| Compound | Symmetry | System | Functional | Remark | Result |
|---|---|---|---|---|---|
| L12 MnPt3 | Pm-3m | Ti substituting for Mn, 1 in 8 | PBEsol | - | cell length a 3.875 Å; average nearest-neighbor distance at the 12-coordinate dopant site 2.732 Å; volumetric strain based on volume per atom 0.236 % |
| Al7Cu2Ag5 | P-6m2 | Hg_Al center (site 4 of 4), x_Hg = 3.57% | r2SCAN | - | cell length a 2.893 Å; unit-cell edge length c 30.24 Å; average nearest-neighbor distance at the 12-coordinate dopant site 2.804 Å; volumetric strain based on volume per atom 0.618 % |
| NaH4AsO5 | P21/m | - | PBEsol | - | cell length a 5.475 Å; length of lattice vector b 7.089 Å; unit-cell edge length c 5.874 Å; β angle of the conventional unit cell 93.55 ° |
| Nb2ZnAl3 | P63/mmc | Ni substituting for Zn, 1 in 6 | r2SCAN | - | cell length a 5.129 Å; unit-cell edge length c 8.076 Å; average nearest-neighbor distance at the 6-coordinate dopant site 2.419 Å; volumetric strain based on volume per atom -0.618 % |
| LaYIrGa | Amm2 | - | r2SCAN | - | cell length a 4.390 Å; length of lattice vector b 4.292 Å; unit-cell edge length c 10.29 Å; D_calc 8.387 g/cm3; mean nearest-neighbour distance 2.745 Å; closest atom–atom distance 2.604 Å |
| In2ZnNiRh4 | P4/mmm | Hg_Zn center, 1-in-4 replacement | r2SCAN | - | cell length a 4.394 Å; unit-cell edge length c 6.195 Å; average nearest-neighbor distance at the 8-coordinate dopant site 2.760 Å; volumetric strain based on volume per atom 1.557 % |
| ordered Sn0.0625Si0.4375Ge0.5 | P3m1 | - | r2SCAN | - | cell length a 7.907 Å; unit-cell edge length c 6.531 Å |
| InSn2SbTe5 | P21 | - | r2SCAN+rVV10 | - | cell length a 4.324 Å; length of lattice vector b 14.16 Å; unit-cell edge length c 9.976 Å |
| CuAu-ordered copper aluminum selenide | P-4m2 | Pb_Cu center, 1-in-8 replacement | r2SCAN+D3(BJ) | - | cell length a 3.903 Å; unit-cell edge length c 6.194 Å; average nearest-neighbor distance at the 8-coordinate dopant site 3.162 Å; volumetric strain based on volume per atom 11.38 % |
| Cu2Pd5Sb | Fmmm | Pb_Sb center, 1-in-4 replacement | r2SCAN | - | cell length a 9.284 Å; length of lattice vector b 9.275 Å; unit-cell edge length c 11.29 Å; average nearest-neighbor distance at the 10-coordinate dopant site 2.792 Å; volumetric strain based on volume per atom 0.686 % |
| Ti2Co3Ni4Al5 | P4mm | Li substituting for Ni (site 3 of 4), 12.5% Li | r2SCAN | - | cell length a 2.844 Å; unit-cell edge length c 20.90 Å; average nearest-neighbor distance at the 14-coordinate dopant site 2.703 Å; volumetric strain based on volume per atom 0.815 % |
| Ga3In4P6As | Imm2 | - | r2SCAN | - | cell length a 4.052 Å; length of lattice vector b 4.053 Å; unit-cell edge length c 40.38 Å |
| Ti3Nb2C5 | C2/m | - | r2SCAN | - | cell length a 10.31 Å; length of lattice vector b 3.110 Å; unit-cell edge length c 7.610 Å |
| Mg3MnO4 | Cmmm | Fe substituting for Mn, 1 in 8 | r2SCAN | - | cell length a 6.042 Å; length of lattice vector b 8.542 Å; unit-cell edge length c 3.001 Å; average nearest-neighbor distance at the 6-coordinate dopant site 2.156 Å; volumetric strain based on volume per atom -0.288 % |
| CdBeSSe | P3m1 | - | r2SCAN | - | cell length a 3.830 Å; unit-cell edge length c 6.621 Å |
| Al3EuB4O12 | R32 | F_O center (site 2 of 3), 1-in-24 replacement | PBEsol | - | cell length a 9.385 Å; unit-cell edge length c 7.306 Å; mean distance between the dopant and the closest atom 1.486 Å; volumetric strain based on volume per atom 1.377 % |
| AgRbSe3 | C2/c | Sb_Se center (4-fold site), 1-in-18 replacement | r2SCAN | - | cell length a 6.658 Å; length of lattice vector b 12.21 Å; unit-cell edge length c 7.891 Å; average nearest-neighbor distance at the 2-coordinate dopant site 2.586 Å; volumetric strain based on volume per atom 1.263 % |
| Al2Ir2La | P4/nmm | - | r2SCAN | - | cell length a 4.296 Å; unit-cell edge length c 10.24 Å; D_calc 10.15 g/cm3; mean nearest-neighbour distance 2.655 Å; closest atom–atom distance 2.469 Å |
| NbCu3S3Se | R3m | - | r2SCAN | - | cell length a 7.884 Å; unit-cell edge length c 9.410 Å |
| Al2Mn | Cmcm | Pb_Al center (next to 6 Al and 6 Mn), 1-in-24 replacement | r2SCAN | not the ground state | cell length a 3.745 Å; length of lattice vector b 12.20 Å; unit-cell edge length c 3.766 Å; average nearest-neighbor distance at the 12-coordinate dopant site 2.814 Å; volumetric strain based on volume per atom 2.878 % |
| WHfSi2C4 | P3m1 | - | r2SCAN | - | cell length a 3.215 Å; unit-cell edge length c 10.99 Å; D_calc 7.877 g/cm3; mean nearest-neighbour distance 1.947 Å; W–neighbour distance averaged over the 4 closest atoms 2.025 Å |
| FeCu2SiSe4 | Fmm2 | Ga_Si center, 1-in-4 replacement | PBEsol | - | cell length a 7.728 Å; length of lattice vector b 7.758 Å; unit-cell edge length c 10.93 Å; average nearest-neighbor distance at the 4-coordinate dopant site 2.419 Å; volumetric strain based on volume per atom 0.637 % |
| Ni4PtIr3Si8 | Pm | - | r2SCAN | - | cell length a 5.352 Å; length of lattice vector b 3.387 Å; unit-cell edge length c 11.68 Å |
| GaInScN3 | Cm | Ti_Sc center (site 1 of 2), 1-in-6 replacement | r2SCAN | - | cell length a 12.28 Å; length of lattice vector b 3.408 Å; unit-cell edge length c 8.069 Å; average nearest-neighbor distance at the 4-coordinate dopant site 1.946 Å; volumetric strain based on volume per atom -0.249 % |